Computed values

Crystal & Theory & Remark & log10 k_des(200 °C) in s⁻¹ & log10 k_des(300 °C) in s⁻¹ & log10 k_des(400 °C) in s⁻¹ \\
\hline
MoOF₃ adsorbed on the Mo(111) surface & detailed balance with unit sticking on rev-vdW-DF2 & this method missed its lab check on binding energies; some starts fell apart, so it may be short-lived & -40.0 & -29.7 & -22.5 \\